| Crystal | Case | Functional | Remark | Quadrupole coupling C_Q of ¹⁷O [MHz] |
|---|---|---|---|---|
| amorphous InGaZnO4 of low density (5.53 g/cm³) | O atom (bonded to 1 In, 1 Ga and 1 Zn at 1.87 to 2.03 Å), defect-free, quenched sample 1 | LAK on r²SCAN geometries | such values missed their lab check; a learned potential made the glass | 3.73 |